{"compound": "InP (F-43m) with Si on 3.12% of the In sites (6.1×10²⁰ cm⁻³)", "system": "periodic array of neutral dopants, at the undoped r2SCAN+rVV10 lattice, no spin-orbit coupling", "method": "HSE06 on r²SCAN geometries", "remark": "not checked against measurements", "carrier group velocity at the Fermi surface divided by that of the pristine host band, corrected for the array's zone folding": 0.95, "spectral weight of the unfolded band at the Fermi surface [%]": 91, "Si-derived fraction of the band at the Fermi level EF [%]": 3.2, "projected weight of the undoped band on the atom to be replaced, at the Fermi surface [%]": 1.8}
{"compound": "h-boron nitride", "system": "barium-on-boron substitution", "method": "r²SCAN+rVV10", "remark": "this charge state isn't settled", "net atomic charge of Ba from Bader analysis, defect charge state +1 [e]": 1.50}
{"compound": "gaseous ZrMeF3", "system": "name: trifluoro(methyl)zirconium", "method": "binary-encounter-Bethe (BEB) theory on Hartree-Fock orbitals with an ωB97M-V threshold", "remark": "not checked against measurements; Hartree-Fock's electronic state may differ from DFT's", "electron-impact total ionization cross section (TICS) at 100 eV [Å²]": 8.96, "electron-impact total ionization cross section (TICS) at 200 eV [Å²]": 7.91, "electron-impact total ionization cross section (TICS) at 500 eV [Å²]": 5.08, "electron-impact total ionization cross section (TICS) at 1000 eV [Å²]": 3.20}
{"compound": "clean SrO-terminated (001) surface of tetragonal SrTiO₃", "system": "etch step *Sr + *OH + HF(g) → *Sr-F + H2O(g) (HF turning OH into H2O, with its F going to Sr; once the site has reacted with 1 HF), surface unit cell of 1.21 nm²", "method": "RPBE//r²SCAN+rVV10", "remark": "not checked against measurements; a higher saddle may lie on the way; a lower path may exist; the saddle covers only a later part of the step; the saddle covers only part of the step", "reverse reaction barrier with the products still adsorbed [eV]": 0.25}